Calculated properties

Compound; Symmetry; Method; Result
CaIn12Sn6; R-3, rhombohedral; r2SCAN meta-GGA; "EFG tensor eigenvalue Vzz for Ca 2.09 ×10²¹ V/m²; EFG asymmetry parameter η at the Ca site 0.00; Ca quadrupolar coupling constant CQ (absolute value) 2.06 MHz; highest zero-field quadrupole resonance frequency of the Ca nuclei 0.442 MHz; EFG tensor eigenvalue Vzz for Sn 11.6 ×10²¹ V/m²; EFG asymmetry parameter η at the Sn site 0.37"
BaHfS3 (barium hafnium sulfide); R-3c, rhombohedral; r2SCAN meta-GGA; volumetric mass density 5.54 g cm⁻³